| Crystal | Case | Theory | Remark | Transition level below conduction band (0/-2) [eV] | Transition level below conduction band (-1/-2) [eV] |
|---|---|---|---|---|---|
| an interstitial O2 molecule in amorphous InGaZnO4 | at a site beside a void where it rests at charge 0 as a triplet O2 molecule, with O bonded to In at 2.62 Å, and O bonded to no metal | DD-PBE0 | a learned potential made the glass; not checked against measurements, and a related check on crystals missed; one site in one model; includes a lasting rearrangement of the glass | 1.08 | 1.10 |